Computed values

We ran r²SCAN on Nb4Ba3O12 in P4mm and found that its ρ is 6.07 g cm⁻³, its cohesive energy per atom is 6.57 eV atom⁻¹ and its D(E_F) is 0.173 per eV per atom.